Simulation summary

compound	symmetry	case	functional	remark	smallest-magnitude principal value of the ¹⁷⁷Hf hyperfine tensor [MHz]	principal component of A(¹⁷⁷Hf) with the second-largest magnitude [MHz]	principal component of A(¹⁷⁷Hf) with the largest absolute value [MHz]
o-HfO$_2$	Pca2$_1$	Hf-site Zr next to Hf-site Si, charge +1, spin 1/2, about C1 symmetry, nucleus: Hf with 7 O at 2.01 to 2.48 Å, 2.48 Å from the atom with the most spin	HSE06	the electron may be partly the host's own; the isotropic part lacks core polarization	-3.79	-4.09	-4.22